| Crystal | Case | Theory | Remark | Ga 1s binding energy shift in the initial-state approximation, relative to the Ga mean in the pristine film [eV] | Ga 1s binding energy shift in the initial-state approximation, relative to the same atom without the defect [eV] |
|---|---|---|---|---|---|
| amorphous InGaZnO4 (a-InGaZnO4) | Ga atom (bonded to 4 O; 2.49 Å from the defect) at interstitial H (charge -1; as a hydroxyl; nearest metals Zn at 2.3 Å, Ga at 2.3 Å, Ga at 2.5 Å, Ga at 2.6 Å and Zn at 2.9 Å) | DFT (r2SCAN) | not checked against measurements; a learned potential made the glass; it may ionize in a larger cell; metals trap two of the electrons, and in HSE06 such forms are almost never as stable as charge +1; without the cell's charged background, about 0.2 eV higher per unit of positive charge; with the core hole its sign may differ | 0.11 | 0.24 |